Calculated properties

r2SCAN predicts that the O-Si pair (O$_\text{i}$–Si$_\text{In}$) in bixbyite In$_2$O$_3$ (space group Ia-3, cubic) (+1 charge state, on the indium site with 6 oxygen neighbors between 2.13 and 2.23 Å) (remark: such values missed their lab check) has an O 1s E$_B$(defective) − E$_B$(pristine) in the initial-state picture for an atom 0.9 Å from the defect centre of 2.15 eV, an O 1s E$_B$(defective) − E$_B$(pristine) in the initial-state picture for an atom 1.9 Å from the defect centre of 0.37 eV, an O 1s E$_B$(defective) − E$_B$(pristine) in the initial-state picture for an atom 2.0 Å from the defect centre of 0.59 eV, an O 1s E$_B$(defective) − E$_B$(pristine) in the initial-state picture for an atom 2.1 Å from the defect centre of 2.39 eV, an O 1s E$_B$(defective) − E$_B$(pristine) in the initial-state picture for an atom 2.2 Å from the defect centre of 0.72 eV and an oxygen 1s initial-state core-level shift (CLS) in binding energy with respect to the pristine crystal, for the one atom with the lower value among 2 inequivalent types 2.5 Å from the center of the defect of -0.21 eV. r2SCAN gives Ge on Si's site next to N on O's site in α-quartz SiO2 (space group P3221) (charge -1) (remark: such values missed their lab check) an O 1s E$_B$(defective) − E$_B$(pristine) in the initial-state picture for an atom 3.2 Å from the defect centre of -0.85 eV, an O 1s E$_B$(defective) − E$_B$(pristine) in the initial-state picture for an atom 3.3 Å from the defect centre of -1.27 eV, an O 1s E$_B$(defective) − E$_B$(pristine) in the initial-state picture for an atom 3.4 Å from the defect centre of -1.28 eV, a Si 2p E$_B$(defective) − E$_B$(pristine) in the initial-state picture for an atom 3.5 Å from the defect centre of -0.97 eV, a Si 2p E$_B$(defective) − E$_B$(pristine) in the initial-state picture for an atom 3.6 Å from the defect centre of -0.95 eV and an O 1s E$_B$(defective) − E$_B$(pristine) in the initial-state picture for an atom 3.7 Å from the defect centre of -0.87 eV. r2SCAN gives C on O's site next to Ge on Zr's site in monoclinic ZrO2 (space group P21/c) (charge -2, on the O site with 4 Zr at 2.15 to 2.27 Å) (remark: such values missed their lab check) an initial-state O 1s core-level shift (CLS, binding-energy scale) from pristine bulk for one atom in the shell 3.1 Å from the defect center, higher in value of the shell's 2 site classes of -0.31 eV, an O 1s E$_B$(defective) − E$_B$(pristine) in the initial-state picture for an atom 3.3 Å from the defect centre of -0.35 eV, an initial-state O 1s core-level binding-energy shift relative to the perfect crystal, averaged over 2 atoms 3.5 Å from the defect center of -0.40 eV and an O 1s E$_B$(defective) − E$_B$(pristine) in the initial-state picture for an atom 3.7 Å from the defect centre of -0.35 eV. r2SCAN predicts that the O-W pair (O$_\text{i}$–W$_\text{Hf}$) in monoclinic HfO$_2$ (space group P2$_1$/c, monoclinic) (q = 0) (remark: such values missed their lab check) has an O 1s E$_B$(defective) − E$_B$(pristine) in the initial-state picture for an atom 1.0 Å from the defect centre of 0.02 eV, an O 1s E$_B$(defective) − E$_B$(pristine) in the initial-state picture for an atom 1.8 Å from the defect centre of 0.67 eV, an O 1s E$_B$(defective) − E$_B$(pristine) in the initial-state picture for an atom 1.9 Å from the defect centre of 0.54 eV, an O 1s E$_B$(defective) − E$_B$(pristine) in the initial-state picture for an atom 2.1 Å from the defect centre of 0.27 eV, an O 1s E$_B$(defective) − E$_B$(pristine) in the initial-state picture for an atom 2.4 Å from the defect centre of 0.33 eV and an O 1s E$_B$(defective) − E$_B$(pristine) in the initial-state picture for an atom 2.5 Å from the defect centre of 0.96 eV. r2SCAN predicts that Sb at the Ga position (Sb$_\text{Ga}$) in InGaZnO$_4$ (space group P2/m, monoclinic) (row-ordered Ga/Zn, charge state +2) (remark: such values missed their lab check) has an initial-state O 1s core-level shift (CLS, binding-energy scale) from the perfect lattice for one atom in the shell 1.9 Å from the defect center, ranked 3rd of the shell's 3 site classes by decreasing value of 1.48 eV, an O 1s BE shift vs. defect-free bulk in the initial-state approximation (single atom 1.9 Å from the defect centre, 2nd highest in value of 3 environments at this distance) of 1.58 eV, an average O 1s BE shift vs. the defect-free crystal in the initial-state approximation (2 atoms 1.9 Å from the defect centre, highest-valued of 3 groups at this distance) of 1.71 eV and an O 1s E$_B$(defective) − E$_B$(pristine) in the initial-state picture for an atom 2.1 Å from the defect centre of 1.91 eV. r2SCAN gives S on O's site in alpha-Al2O3 (space group R-3c) (charge 0) (remark: such values missed their lab check) an oxygen 1s initial-state chemical shift in binding energy, referenced to the perfect lattice and averaged over the 4 atoms in the lower-valued of 2 distinct sets lying 2.7 Å from the centre of the defect of -0.17 eV, an average initial-state O 1s core-level shift (CLS, binding-energy scale) from pristine bulk for 2 atoms in the shell 2.7 Å from the defect center, higher in value of the shell's 2 environments of -0.04 eV, an initial-state O 1s core-level binding-energy shift relative to the perfect crystal, averaged over 3 atoms 2.8 Å from the defect center of -0.01 eV, an initial-state O 1s core-level binding-energy shift relative to the perfect crystal, averaged over 2 atoms 2.9 Å from the defect center of 0.01 eV and an initial-state O 1s core-level binding-energy shift relative to the perfect crystal, averaged over 2 atoms 3.8 Å from the defect center of 0.27 eV. r2SCAN predicts that the Si-F pair (Si$_\text{Hf}$–F$_\text{O}$) in HfZrO$_4$ (space group Pc, monoclinic) (-1 charge state, polar o-phase, Hf and Zr ordered on alternate (001) planes, O site with O–Hf = 2.13–2.25 Å (×2) and O–Zr = 2.13–2.26 Å (×2)) (remark: such values missed their lab check) has an initial-state O 1s core-level shift (CLS, binding-energy scale) from pristine bulk for one atom in the shell 3.1 Å from the defect center, higher in value of the shell's 2 site classes of -0.12 eV, an O 1s E$_B$(defective) − E$_B$(pristine) in the initial-state picture for an atom 3.2 Å from the defect centre of -0.17 eV, an O 1s E$_B$(defective) − E$_B$(pristine) in the initial-state picture for an atom 3.6 Å from the defect centre of -0.26 eV, an O 1s E$_B$(defective) − E$_B$(pristine) in the initial-state picture for an atom 4.4 Å from the defect centre of -0.10 eV and an O 1s E$_B$(defective) − E$_B$(pristine) in the initial-state picture for an atom 5.2 Å from the defect centre of -0.33 eV. r2SCAN gives interstitial H next to interstitial O in beta-Ga2O3 (space group C2/m) (charge +1, on the O site with 3 Ga at 1.84 to 1.94 Å) (remark: such values missed their lab check) an O 1s E$_B$(defective) − E$_B$(pristine) in the initial-state picture for an atom 0.7 Å from the defect centre of 1.68 eV, an O 1s E$_B$(defective) − E$_B$(pristine) in the initial-state picture for an atom 1.7 Å from the defect centre of 1.75 eV, an O 1s E$_B$(defective) − E$_B$(pristine) in the initial-state picture for an atom 1.9 Å from the defect centre of 2.23 eV, an O 1s E$_B$(defective) − E$_B$(pristine) in the initial-state picture for an atom 2.5 Å from the defect centre of 0.19 eV, an O 1s E$_B$(defective) − E$_B$(pristine) in the initial-state picture for an atom 2.6 Å from the defect centre of 0.24 eV and an O 1s E$_B$(defective) − E$_B$(pristine) in the initial-state picture for an atom 2.8 Å from the defect centre of 0.53 eV.